According to PBEsol, BaGa in #139 has a density of states within about 0.2 eV of the Fermi energy of 0.778 states/eV per atom.
At the r2SCAN level, a neutral Zr interstitial in Zr4Ag in I4/mmm (25-atom cell) shows a maximum host-atom displacement of 1.069 Å.
According to PBEsol, Ca2AlBiO6 (010) in #14 (5.6 Å film) has a valence band maximum below the vacuum level of 5.19 eV.
According to r2SCAN, a neutral S self-interstitial in CdZn7S7Se in #6 (32-atom cell, from the pure elements) has a formation energy of 2.02 eV.
According to HISS, HgAsP (11-20) in #160 (10.2 Å film) has a valence band maximum below the vacuum level of 4.84 eV.
At the HSE06 level, silver tetrathioarsenate (100) in #31 (11.6 Å film) shows an E_vac − E_CBM of 4.09 eV.
According to LAK, the (110) surface of Na2LiRhH6 in Fm-3m (7.6 Å film) has an E_vac − E_CBM of 2.60 eV.
At the r2SCAN level, N substituting for O in SrCu2O2 in I41/amd (25% N) shows a lattice parameter along the a axis of 5.478 Å, a length of lattice vector c of 9.891 Å, a mean dopant-site bond length (CN = 2) of 1.799 Å and a ΔV_atom/V_atom of 1.264 %.
According to PBEsol, a neutral Co-on-Al antisite defect (11-fold site) in Sc3Co2Al4 in #174 (27-atom cell) has a density of states within about 0.4 eV of the Fermi energy of 0.748 states/eV per atom, a spin polarization around the Fermi energy of -5.11 %, a total spin moment ms of the cell of 1.268 μB and a maximum atom-resolved spin moment of 0.558 μB.
According to LDA, Nb2CuCS2 in #156 (remark: doubtful: it includes the strain energy of another functional's geometry) has a formation energy per atom of -0.91 eV atom⁻¹.
According to EV93, Ti3TaSn2 in #164 has a density of states within about 0.2 eV of the Fermi energy of 0.744 states/eV per atom.
According to r²SCAN+rVV10, CaSn2Se3 (010) in #12 (6.3 Å film) has a surface energy γ of 0.72 J m-2.